{"formula": "Ir₂NiSn", "sg": "#123", "xc": "HSE06 hybrid DFT", "remark": "without LO-TO splitting", "highest-frequency Γ mode without LO–TO splitting [1/cm]": 232}
{"formula": "GaAsS₄", "sg": "#82", "xc": "HSE06 hybrid DFT", "remark": "without LO-TO splitting", "highest-frequency Γ mode without LO–TO splitting [1/cm]": 423}
{"formula": "LaPd₂Al₂", "sg": "#129", "xc": "r2SCAN meta-GGA", "remark": "without LO-TO splitting", "highest-frequency Γ mode without LO–TO splitting [1/cm]": 295}
{"formula": "ordered Si₀.₅Ge₀.₂₅Sn₀.₂₅", "sg": "#25", "xc": "PET-OMAD-S (machine-learned potential)", "remark": "without LO-TO splitting", "highest-frequency Γ mode without LO–TO splitting [1/cm]": 448}
{"formula": "Cd₅HgSe₄Te₂", "sg": "#156", "xc": "Stillinger-Weber (force field)", "remark": "without LO-TO splitting", "highest-frequency Γ mode without LO–TO splitting [1/cm]": 247}
{"formula": "NbTaCo3Ir", "sg": "R3m", "xc": "r2SCAN meta-GGA", "remark": "doubtful; without LO-TO splitting", "highest-frequency Γ mode without LO–TO splitting [1/cm]": 353}
{"formula": "Zn₃Pb₂S₄Se", "sg": "#119", "xc": "SevenNet-l3i5+D3(BJ) (machine-learned potential)", "remark": "without LO-TO splitting", "highest-frequency Γ mode without LO–TO splitting [1/cm]": 292}
{"formula": "Ag7Cu", "sg": "R-3m", "xc": "PET-OMat-S (machine-learned potential)", "remark": "without LO-TO splitting", "highest-frequency Γ mode without LO–TO splitting [1/cm]": 188}
{"formula": "Ba3Si2Ge2", "sg": "Immm", "xc": "DFT (PBEsol)", "remark": "without LO-TO splitting", "highest-frequency Γ mode without LO–TO splitting [1/cm]": 385}
{"formula": "BaMn2Si2", "sg": "I4/mmm", "xc": "MACE-MPA-0 (machine-learned potential)", "remark": "doubtful: it relaxed to a cell whose proportions differ from the given one's by over 8%; without LO-TO splitting", "highest-frequency Γ mode without LO–TO splitting [1/cm]": 319}
{"formula": "tetragonal YOF", "xc": "r2SCAN meta-GGA", "remark": "without LO-TO splitting", "highest-frequency Γ mode without LO–TO splitting [1/cm]": 548}
{"formula": "Ru₂Co₃Ag₃", "sg": "#25", "xc": "SevenNet-l3i5 (machine-learned potential)", "remark": "without LO-TO splitting", "highest-frequency Γ mode without LO–TO splitting [1/cm]": 225}
{"formula": "ordered CaSn₀.₅Si₀.₅P₂", "sg": "#82", "xc": "PET-OMAD-S (machine-learned potential)", "remark": "without LO-TO splitting", "highest-frequency Γ mode without LO–TO splitting [1/cm]": 492}
{"formula": "SrNi2In2", "sg": "C2/m", "xc": "r2SCAN meta-GGA", "remark": "without LO-TO splitting", "highest-frequency Γ mode without LO–TO splitting [1/cm]": 223}
{"formula": "C₁₀H₆Cl₂N₂S₂", "sg": "#2", "case": "3 GPa", "xc": "rVV10", "remark": "without LO-TO splitting", "highest-frequency Γ mode without LO–TO splitting [1/cm]": 3181}
{"formula": "PtTl₂F₆", "sg": "#164", "xc": "DFT-LDA", "remark": "without LO-TO splitting", "highest-frequency Γ mode without LO–TO splitting [1/cm]": 570}